Computed values

rev-vdW-DF2//r2SCAN+rVV10 predicts that the reaction WCl5 → WCl4* + Cl* (dissociative adsorption) on bare W(110) surface (surface supercell of 1.13 nm²) (remark: not checked against measurements) has an adsorption energy before reaction (negative if bound) of -5.65 eV, a reaction energy relative to the separated reactants of -5.84 eV and an E_rxn at the most stable site found (product vs. separated reactants) of -6.50 eV. rev-vdW-DF2//r2SCAN+rVV10 gives the reaction Pt(MeCp)Me3 → Pt(MeCp)Me2* + Me* (dissociative adsorption) on bare Al(111) surface (surface supercell of 1.10 nm²) (remark: not checked against measurements) an adsorption energy before reaction (negative if bound) of -1.07 eV and an E_rxn at the most stable site found (product vs. separated reactants) of -1.49 eV.